DFT results

[rev-vdW-DF2] NH₂NH(ads) on Cu(111): shortest adsorbate-to-substrate N–Cu bond distance = 2.00 Å, intra-adsorbate N–H bond length = 1.03 Å, N–N bond length in the adsorbate = 1.45 Å